Simulation summary

Task: estimate the r²SCAN result for Sc2NSe (R-3m).
Answer: theoretical band gap 0.00 eV